According to transition-state theory on r²SCAN+rVV10, bis(ethylcyclopentadienyl)ruthenium adsorbed on a full inhibitor layer of (diethylamino)trimethylsilane (bound by SiMe3(NEt2) → SiC7H18N* + ½ H2; 1.9 per nm²) on bare Ru(0001) slab (1.57 nm² cell, gas at 10 Pa) (remark: not checked against measurements; with estimated vibrations) has a log10 of the equilibrium fractional coverage by the intact molecule, ignoring reactions (250 °C) of -8.8.
At the transition-state theory on rev-vdW-DF2//r²SCAN+rVV10 level, SiCl4 adsorbed on amorphous HfO2 with 6.7 OH per nm² (1.19 nm² cell, gas at 10 Pa) (remark: not checked against measurements; one patch of a glass that a learned potential made) shows a log10 of the equilibrium fractional coverage by the intact molecule, ignoring reactions (250 °C) of -3.9.
According to transition-state theory on r²SCAN+rVV10, (diisopropylamino)silane adsorbed on a full inhibitor layer of butanethiol (bound by BuSH → C4H9S* + ½ H2; 6.1 per nm²) on bare W(110) (1.48 nm² cell, gas at 10 Pa) (remark: not checked against measurements; with estimated vibrations) has a log10 of the equilibrium fractional coverage by the intact molecule, ignoring reactions (250 °C) of -10.9.
According to transition-state theory on rev-vdW-DF2//r²SCAN+rVV10, H2 adsorbed on a full inhibitor layer of 1,2,4-triazole (bound by triazole → C2H2N3* + ½ H2; 5.6 per nm²) on clean (100)-oriented TiN surface (1.78 nm² cell, gas at 10 Pa) (remark: r2SCAN+rVV10 missed its lab check on layers' densities and losses) has a log10 of the equilibrium fractional coverage by the intact molecule, ignoring reactions (250 °C) of -7.8.
According to transition-state theory on rev-vdW-DF2//r²SCAN+rVV10, bis(ethylcyclopentadienyl)ruthenium adsorbed on a full inhibitor layer of aniline (bound by aniline → C6H6N* + ½ H2; 3.9 per nm²) on bare Cu(100) (1.01 nm² cell, gas at 10 Pa) (remark: not checked against measurements; crowded by its periodic images; with estimated vibrations) has a log10 of the equilibrium fractional coverage by the intact molecule, ignoring reactions (250 °C) of -7.7.